Computed values

PBEsol gives fcc Pt (remark: doubtful) a DOS within ~0.4 eV of E$_{F}$ of 1.549 states/eV per atom.
PET-OMat-S+D3(BJ) (machine-learned potential) gives Bi substituting for Se (site 6 of 6) in HfZrSnSe6 [P3m1] (1 in 24) an energy of substitution of 2.69 eV.
RPBE predicts that Va$_\text{Na}^{0}$ in CuNaSe [No. 129] (24-atom cell, from the pure elements) (remark: doubtful: it includes the strain energy of another functional's geometry) has an E$_{form}$ of 1.34 eV.
PBEsol predicts that WVSi$_{4}$ (010) [No. 65] (7.8 Å film) has a γ$_{surf}$ of 2.56 J/m2.
PBEsol predicts that As$_\text{Si}$ in Al$_{2}$CaSi$_{2}$ [No. 164] (1 in 12) has a DOS within ~0.4 eV of E$_{F}$ of 0.143 states/eV per atom.
AM05 predicts that S$_\text{N}$ in Hf$_{4}$CN$_{3}$ [No. 221] (1 in 12) has a DOS within ~0.4 eV of E$_{F}$ of 0.280 states/eV per atom.
PBE0+D3(BJ) gives MgKP [No. 67] (under -4.5% of biaxial strain in the (110) plane (on the ordered crystal's own axes)) a calculated widest band gap in the vicinity of the Fermi level of 3.436 eV and a calculated HOMO-LUMO gap of 3.436 eV.
LDA predicts that H$_\text{i}^{0}$ in Cu [No. 225] (27-atom cell) has a DOS within ~0.4 eV of E$_{F}$ of 0.290 states/eV per atom.
PBE gives layered hexagonal AlN an a-axis length of 3.314 Å and a unit-cell parameter c of 4.187 Å.
r²SCAN predicts that Al$_\text{Nb}^{0}$ in Co$_{6}$NbAl [No. 123] (32-atom cell, from the pure elements) (remark: doubtful: it includes the strain energy of another functional's geometry) has an E$_{form}$ of -0.58 eV.
PBEsol predicts that Bi$_{3}$SbSeTe$_{5}$ [No. 8] (remark: doubtful: the gap is so narrow that the bands may be crossed or inverted) has a calculated electronic band gap of 0.14 eV.
PBE gives HfGeSn$_{2}$O$_{8}$ [No. 71] a B$_{0}$ of 183 GPa.
r²SCAN predicts that HgCd$_{2}$SeTe$_{2}$ [No. 44] has a m$_{e}$* of 0.04 m0.
PBEsol gives Al$_\text{i}^{0}$ in hcp Al (72-atom cell) a DOS within ~0.4 eV of E$_{F}$ of 0.461 states/eV per atom.
PBE predicts that Va$_\text{O}^{0}$ in Bi$_{2}$O$_{2}$S [No. 69] (25-atom cell, from the pure elements) has an E$_{form}$ of 3.31 eV.
optB88-vdW predicts that Hf$_\text{i}^{0}$ in HfSSe [No. 6] (24-atom cell, from the pure elements) (remark: doubtful: it includes the strain energy of another functional's geometry) has an E$_{form}$ of -1.08 eV.
r²SCAN gives Fe$_{7}$Nb$_{6}$ [No. 166] (remark: doubtful) a volume of 14.5 Å³/atom.
PBEsol gives Sn$_\text{Ga}$ (site 2 of 2) in Ga$_{2}$InSc$_{2}$N$_{5}$ [No. 160] (1 in 8) an energy of substitution of 1.72 eV.
PET-OMat-S (machine-learned potential) gives the (0001) surface of corundum-type In2O3 [R-3c] (7.3 Å film) a γ$_{surf}$ of 0.99 J/m2.
PBE predicts that AlSc$_{3}$N$_{4}$ (11$\bar{2}$0) [No. 166] (6.3 Å film) has a calculated minimum vertical band gap of 1.494 eV.
rev-vdW-DF2 gives a neutral Mo-on-S antisite (site 1 of 3) in Mo4S3Se4Te [P3m1] (36-atom cell) a calculated HOMO-LUMO gap of 0.000 eV.
revPBE+D3(BJ) gives the (001) surface of CsSrBr3 [Pnma] (8.1 Å film) a calculated minimum vertical band gap of 4.293 eV.
PET-MAD-S 1.6 (machine-learned potential) predicts that In$_{2}$GaSb$_{2}$Bi [No. 44] has a B$_{0}$ of 40 GPa.
PBE gives GaAlIn3P5 [Cm] a m$_{e}$* of 0.08 m0.